First-principles data

Compound  Space group  Method  Isotropic shear modulus μ (Hill approximation) [GPa]  Isotropic Young's modulus in the Voigt–Reuss–Hill (VRH) scheme [GPa]  ω_max(Γ) of the simulation cell [cm⁻¹]  ZnCd5Se3Te3–ZnCd5Se3S3 mixing energy (Pm endmembers as reference) [meV/atom]  ν_VRH  Longitudinal sound speed in the polycrystalline material [km s⁻¹]
Cd5SSe3Te2Zn  Pm, monoclinic  PET-MAD-S 1.6 (machine-learned potential)  16.19  43.51  259.2  4.535  0.344  3.531